First-principles data

At the DFT-PBE level, a (001)-oriented C54 TiSi₂ surface [Fddd, orthorhombic] (6.4 Å thick film) shows a vacuum work function of 3.76 eV. In experiments on TiSi2 (Fddd), the work function is 4 eV.

According to r2SCAN+rVV10, a neutral O-site vacancy (next to 2 W) in alpha-WO₃ [P4/ncc, tetragonal] (supercell of 32 atoms) (remark: doubtful) has a theoretical widest DOS gap near the Fermi level E_F of 1.581 eV. In experiments on undoped WO3 (P21/c), the band gap is 2.7 eV.

According to DFT-PBE, Zn2SSe [P-4m2] has a lattice parameter a of 3.948 Å and a cell parameter along the c axis of 5.582 Å.

According to rev-vdW-DF2, a freestanding sheet of Sc₂Se₂Te [R3m, rhombohedral] (2 monolayers) (remark: doubtful) has an ionization potential (IP) of 5.61 eV.

At the HSE06@PBE level, the (100) surface of ZrO2 [P42/nmc] (3.6 Å film) shows an electron affinity χ of 1.89 eV. When ZrO2 (phase not stated) is measured, the electron affinity is 2.07 eV.

At the DFT-r2SCAN level, a neutral F vacancy (site 6 of 8) in Li4Co3OF8 [Cm] (48-atom cell) shows a net spin magnetic moment per cell of 26 μ_B and a highest spin magnetic moment among all atomic sites of 2.618 μ_B.

At the DFT (LDA) level, ZrHf₂Se₆ [C2/m, monoclinic] (remark: doubtful: it includes the strain energy of another functional's geometry) shows a ΔH_f of -1.39 eV/atom.

At the rVV10 level, a neutral Te-site vacancy (site 4 of 4) in ordered MoS₀.₅Se₀.₅Te [Cm, monoclinic] (supercell of 24 atoms) shows an average nearest-neighbor outward relaxation at the defect site of -0.046 Å and a maximum displacement of a host atom from its unrelaxed position of 0.079 Å.

According to CHGNet 0.3.0 (machine-learned potential), a (010)-oriented MnP-type PtSi surface (7.3 Å thick film) has an E_surf of 0.72 J m⁻².

At the DFT-r2SCAN level, a neutral W-site vacancy in WNbS₄ [P6̄m2, hexagonal] (24-atom supercell, referenced to the pure elements) (remark: doubtful: it includes the strain energy of another functional's geometry) shows a formation energy E_f of 6.38 eV.

At the DFT-r2SCAN level, a substitutional N impurity at the O site (site 3 of 4) in ordered YTa₀.₅Nb₀.₅O₄ [P2, monoclinic] (12.5% N doping) (remark: doubtful) shows a highest spin magnetic moment among all atomic sites of 0.486 μ_B.

At the DFT-PBEsol level, a (010)-oriented WTaGeSi₃ surface [Amm2, orthorhombic] (4.6 Å thick film) shows a vacuum work function of 4.50 eV.

At the DFT-PBE level, ordered Sn₀.₂₅Si₀.₂₅Ge₀.₅ [R3m, rhombohedral] shows a lattice parameter a of 4.177 Å, a cell parameter along the c axis of 20.52 Å, a volumetric mass density of 4.693 g cm⁻³, an average nearest-neighbour interatomic distance of 2.494 Å and a closest contact distance among atoms other than hydrogen of 2.422 Å.

According to DFT-r2SCAN, neutral antisite Sn on the Si sublattice (site 1 of 4) in ordered Sn₀.₂Si₀.₈C [R3m, rhombohedral] (supercell of 40 atoms) has an average nearest-neighbor outward relaxation at the defect site of 0.181 Å and a maximum displacement of a host atom from its unrelaxed position of 0.256 Å.

According to DFT-PBE, a neutral S-site vacancy in HP3-SiS₂ (supercell of 30 atoms) has an average nearest-neighbor outward relaxation at the defect site of -0.347 Å and a maximum displacement of a host atom from its unrelaxed position of 0.579 Å.

At the DFT-PBEsol level, a neutral Si-site vacancy in ordered Ge₀.₅Si₀.₅O₂ [P4̄2₁m, tetragonal] (supercell of 24 atoms) (remark: doubtful: the moment doesn't fit the electron count, so bands are partly filled on this k-mesh) shows a net spin magnetic moment per cell of 3.654 μ_B and a highest spin magnetic moment among all atomic sites of 0.484 μ_B.

At the DFT-PBE level, a film with its surfaces parallel to the (001) planes of SnAuCu (slab thickness of about 13 Å) shows a density of states N(E) averaged over approximately E_F ± 0.2 eV of 0.338 states/eV per atom.

According to DFT-PBEsol, a neutral Hf interstitial in HfZrCN [R3m] (28-atom cell, from the pure elements) (remark: doubtful: it includes the strain energy of another functional's geometry) has a formation energy E_f of 10.04 eV.

At the RPBE level, CrTiC₂ [R3̄m, rhombohedral] shows a theoretical band gap of 0.00 eV.

At the DFT-PBE level, a substitutional In impurity at the Ge site in HfSn₂GeN₄ [Cm, monoclinic] (sublattice concentration 1/4) shows a substitution energy E_sub of 1.39 eV.

At the DFT-PBEsol level, a (001)-oriented CoRh surface [C2/m, monoclinic] (3.9 Å thick film) shows a vacuum work function of 4.95 eV.

According to SevenNet-0 (machine-learned potential), a (010)-oriented MnNa₂Cl₄ surface [Pbam, orthorhombic] (18.1 Å thick film) has an E_surf of 0.25 J m⁻².

According to DFT-PBE, the (010) surface of Ni2GeSi [Pmn21] (16.0 Å film) has an E_surf of 1.64 J m⁻².

According to DFT-HSE06, a (11-20) film of MgZnSe2 (about 8 Å thick ({110} on the underlying cubic axes), with Te for the outermost Se) has an electron affinity χ of 3.21 eV.

According to DFT-r2SCAN, ordered In₀.₄Ga₀.₄Al₀.₂P₀.₂As₀.₈ [Cm, monoclinic] has a volume of 24.4 Å³/atom.

At the DFT-PBEsol level, a (111)-oriented cubic Mg₂Ge surface (7.3 Å thick film) shows an electron affinity χ of 2.76 eV.

According to DFT-PBEsol, FeBi₂LaO₆ [R3, rhombohedral] has a lattice parameter a of 5.909 Å and a cell parameter along the c axis of 14.57 Å.

According to DFT-PBEsol, Ga2Al2PSb3 [Pm] has a lattice parameter a of 6.932 Å, a b of 4.211 Å, a cell parameter along the c axis of 7.297 Å and a ∠(a, c) of the conventional cell of 90.07 °.

At the DFT-PBE level, a neutral Al vacancy (site 1 of 2) in In3Al2P4As [Cm] (30-atom cell, from the pure elements) (remark: doubtful: it includes the strain energy of another functional's geometry) shows a formation energy E_f of 3.61 eV.

According to DFT (LDA), the (100) surface of lautite (CuAsS) [Pnma] (5.6 Å film) has a theoretical band gap of 0.38 eV.

At the DFT-PBE level, the (010) surface of Ta2O5 [Pmmn] (19.5 Å film) (remark: doubtful: it includes the strain energy of another functional's geometry) shows an E_surf of 0.55 J m⁻².

According to DFT-PBE, Mn substituting for Fe in FePt2Ni [P4/mmm] (25% Mn) has a spin polarization around the Fermi energy of -33.84 %.